Simulation summary

We ran an optimally tuned hybrid (PBE-based, with a spin-orbit correction) on Cu2SiS3 in Cmc21 and found that its computed excess of the least direct gap over the band gap, by the optimally tuned hybrid is 0.24 eV.
We ran an optimally tuned hybrid (PBE-based, with a spin-orbit correction) on As$_{2}$Te$_{2}$S in R$\bar{3}$m and found that its computed excess of the least direct gap over the band gap, by the optimally tuned hybrid is 0.04 eV.
When Sr2ZnMoO6 in P21/c is calculated with an optimally tuned hybrid (PBE-based, with a spin-orbit correction), the computed excess of the least direct gap over the band gap, by the optimally tuned hybrid is 0.19 eV.
We ran an optimally tuned hybrid (PBE-based, with a spin-orbit correction) on BaBi2O6 in P-31m and found that its computed excess of the least direct gap over the band gap, by the optimally tuned hybrid is 0.03 eV.
We ran an optimally tuned hybrid (PBE-based, with a spin-orbit correction) on Ag$_{2}$GaAlS$_{4}$ (silver gallium aluminum sulfide) in I$\bar{4}$ and found that its computed excess of the least direct gap over the band gap, by the optimally tuned hybrid is 0.00 eV.
When Pb2GeS4 in P21/c is calculated with an optimally tuned hybrid (PBE-based, with a spin-orbit correction), the computed excess of the least direct gap over the band gap, by the optimally tuned hybrid is 0.16 eV.
When zinc-blende GaAs in F-43m is calculated with an optimally tuned hybrid (PBE-based, with a spin-orbit correction), the computed excess of the least direct gap over the band gap, by the optimally tuned hybrid is 0.00 eV.
We ran an optimally tuned hybrid (PBE-based, with a spin-orbit correction) on RbYZnS3 in Cmcm and found that its computed excess of the least direct gap over the band gap, by the optimally tuned hybrid is 0.11 eV.
We ran an optimally tuned hybrid (PBE-based, with a spin-orbit correction) on Rb2HgO2 in I4/mmm and found that its computed excess of the least direct gap over the band gap, by the optimally tuned hybrid is 0.18 eV.
When Zn$_{3}$TeSe$_{2}$ in Cc is calculated with an optimally tuned hybrid (PBE-based, with a spin-orbit correction), the computed excess of the least direct gap over the band gap, by the optimally tuned hybrid is 0.00 eV.
We ran an optimally tuned hybrid (PBE-based, with a spin-orbit correction) on CuCdVO$_{4}$ (copper cadmium vanadium oxide) in Cmcm and found that its computed excess of the least direct gap over the band gap, by the optimally tuned hybrid is 0.10 eV.
We ran an optimally tuned hybrid (PBE-based, with a spin-orbit correction) on tristrontium aluminate in I4/mmm and found that its computed excess of the least direct gap over the band gap, by the optimally tuned hybrid is 0.22 eV.
When marcasite-type RuP2 in Pnnm is calculated with an optimally tuned hybrid (PBE-based, with a spin-orbit correction), the computed excess of the least direct gap over the band gap, by the optimally tuned hybrid is 0.55 eV.
When Rb$_{2}$PaF$_{7}$ (rubidium protactinium fluoride) in C2/c is calculated with an optimally tuned hybrid (PBE-based, with a spin-orbit correction), the computed excess of the least direct gap over the band gap, by the optimally tuned hybrid is 0.00 eV.
We ran an optimally tuned hybrid (PBE-based, with a spin-orbit correction) on thallium pyrovanadate in P$\bar{3}$m1 and found that its computed excess of the least direct gap over the band gap, by the optimally tuned hybrid is 0.00 eV.
When InSbS$_{3}$ in Pnma is calculated with an optimally tuned hybrid (PBE-based, with a spin-orbit correction), the computed excess of the least direct gap over the band gap, by the optimally tuned hybrid is 0.15 eV.
We ran an optimally tuned hybrid (PBE-based, with a spin-orbit correction) on ReTeSe in P$\bar{1}$ and found that its computed excess of the least direct gap over the band gap, by the optimally tuned hybrid is 0.13 eV.
When PtGeSe in Pca2$_{1}$ is calculated with an optimally tuned hybrid (PBE-based, with a spin-orbit correction), the computed excess of the least direct gap over the band gap, by the optimally tuned hybrid is 0.54 eV.
We ran an optimally tuned hybrid (PBE-based, with a spin-orbit correction) on Cu$_{2}$ZnIn$_{2}$S$_{5}$ (copper zinc indium sulfide) in Cm and found that its computed excess of the least direct gap over the band gap, by the optimally tuned hybrid is 0.00 eV.
We ran an optimally tuned hybrid (PBE-based, with a spin-orbit correction) on AgInSeS in I2$_{1}$2$_{1}$2$_{1}$ and found that its computed excess of the least direct gap over the band gap, by the optimally tuned hybrid is 0.00 eV.
We ran an optimally tuned hybrid (PBE-based, with a spin-orbit correction) on MgZn$_{4}$S$_{5}$ (magnesium zinc sulfide) in P3m1 and found that its computed excess of the least direct gap over the band gap, by the optimally tuned hybrid is 0.00 eV.
When Cd2Ga2O5 in R3m is calculated with an optimally tuned hybrid (PBE-based, with a spin-orbit correction), the computed excess of the least direct gap over the band gap, by the optimally tuned hybrid is 0.00 eV.
We ran an optimally tuned hybrid (PBE-based, with a spin-orbit correction) on magnesium indium telluride in I$\bar{4}$ and found that its computed excess of the least direct gap over the band gap, by the optimally tuned hybrid is 0.00 eV.
We ran an optimally tuned hybrid (PBE-based, with a spin-orbit correction) on Ag$_{2}$BeSiSe$_{4}$ in I$\bar{4}$ and found that its computed excess of the least direct gap over the band gap, by the optimally tuned hybrid is 0.01 eV.